Computed values

Compound  Space group  Case  Theory  Remark  Smallest-magnitude principal value of the ¹¹⁹Sn hyperfine tensor [MHz]  A(¹¹⁹Sn) principal value (middle in magnitude) [MHz]  Principal ¹¹⁹Sn hyperfine coupling constant of largest magnitude [MHz]
rutile SnO2  No. 136  Co substituting for Sn, charge 0, spin 1/2, about D2h symmetry, nucleus: Sn with 6 O at 2.04 to 2.11 Å, 3.66 Å from the atom with the most spin, mean of 4 alike  DFT-HSE06  the isotropic part lacks core polarization  -23.1  -24.8  -25.6